Simulation summary

When Mn4AlGa3Ge4 in I4mm is calculated with DFT-PBEsol, the enthalpy of mixing ΔH_mix from the P4/nmm end members MnGaGe and MnAlGe is 0.120 meV/atom, the ν_VRH is 0.298, the speed of sound (longitudinal, polycrystalline) is 5.546 km/s, the shear sound speed (polycrystalline) is 2.973 km/s and the Debye temperature (elastic) is 406.3 K.